Simulation summary

| compound | space group | system | functional | result | expt. |
|---|---|---|---|---|---|
| PSbSnZn | Cc, no. 9 | - | an optimally tuned hybrid (PBE-based) | tuned SR EXX fraction 23.9 %; ⟨r²⟩ − ⟨r⟩² of the Wannier function used for tuning 4.89 Å² | - |
| Bi2RhSr | P4/nmm, no. 129 | (1 0 1) facet | r²SCAN+rVV10 | surface formation energy 0.59 J m-2 | - |
| orthorhombic indium monosulfide | - | - | HSEsol | magnetic moment 0.00 μB/atom | - |
| melilite-type Be2GeLa2O7 | - | F at an interstitial site | the study of a defect (r²SCAN, against HSE06's band edges) | ΔE_f of the defect at midgap under optimal growth conditions for its formation 0.83 eV; interstitial formation energy at mid-gap (elemental reference) -2.46 eV | - |
| Cu2S2Se2SnZn | Fmm2, no. 42 | P at an interstitial site | the study of a defect (r²SCAN, against HSE06's band edges) | ΔE_f of the defect at midgap under optimal growth conditions for its formation 2.43 eV; interstitial formation energy at mid-gap (elemental reference) 2.30 eV | - |
| Ga3AlN4 | Pm | - | HSE06 | calculated energy band gap 3.73 eV | Al0.25Ga0.75N (alloy): optical gap 4.2 eV (film, nanostructure, 10 K, approximate absorption edge, waveguide layer in GaN quantum dot heterostructure, photoluminescence excitation) |
| ScNbB3 | Cmcm | - | r²SCAN | V/N 10.5 Å³/atom | - |
| NaAg7Cd16Ga8S32 | Cm | - | r²SCANh | calculated energy band gap 2.30 eV | - |